HSE06 on r²SCAN geometries run on amorphous In-Zn oxide (In:Zn = 5:1), O atom (bonded to 3 In and 1 Zn; 3.10 Å from the defect) at an O vacancy holding one H (charge +1; as H on metal; the missing O was bonded to 1 In and 2 Zn; nearest metals Zn at 1.8 Å, Zn at 1.9 Å, In at 2.0 Å, In at 3.2 Å and In at 3.7 Å) (remark: such values missed their lab check; a learned potential made the glass) finished: NQCC C_Q for ¹⁷O = 1.54 MHz
ωB97M-V/SMD//B3LYP-D4 run on TS2 (Al(OH)2(H2O)-PH2 + HCl, Al–P cleavage, AlP cluster model, aq.), 3 further explicit waters, etchant at 1 mol/L, its parts already together, a path on which the metal first binds the new group; at this point: H transfer finished: Al(central)–P(leaving) Wiberg index = 0.67, IAO atomic charge at the Al centre = 1.23 e, IAO charge on the leaving P = -0.12 e